Q: What does HSE06 give for wz-GaN alloyed with P at an anion fraction of 8.33% (variable-cell relaxation to zero stress, Ga$_{48}$P$_4$N$_{44}$ supercell) (remark: the same calculation in r2SCAN+rVV10 missed its lab check)?
A: The optical permittivity perpendicular to c is 5.50 and the optical permittivity along c is 5.76.